Calculated properties

cubic V-Ru compound V₁₅Ru [Pm-3m], Cr_V (site 4 of 4), 1-in-30 replacement by LDA (remark: doubtful: it includes the strain energy of another functional's geometry) → ΔE_sub -0.08 eV
trigonal Pd-Ag-Sn compound Pd₄Ag₅Sn₃ [P3m1], Cd_Ag (site 2 of 5), 1-in-20 replacement by PBEsol (remark: doubtful) → ΔE_sub -0.09 eV
trigonal Cd1 S2 Te2 Zn3 [P3m1], (11-20)-oriented surface, 10.3 Å slab by HSE06 → surface energy 0.22 J m⁻²
tetragonal Sc-Ru-Ni compound Sc₂RuNi [P4/mmm], (110)-oriented surface, 9.0 Å slab by r2SCAN → average nearest-neighbor distance ⟨d_NN⟩ 2.642 Å, slab thickness between the outermost nuclei 6.800 Å, closest atom–atom distance 2.571 Å